DFT results

r2SCAN with semicore states predicts that an O atom (bonded to 1 In, 1 Ga and 2 Zn at 1.83 to 2.42 Å) in reduced-density amorphous InGaZnO4 (ρ = 4.75 g cm⁻³) (defect-free, quenched sample 7) (remark: such values missed their lab check; a learned potential made the glass) has a quadrupole coupling C_Q of ¹⁷O of -3.25 MHz.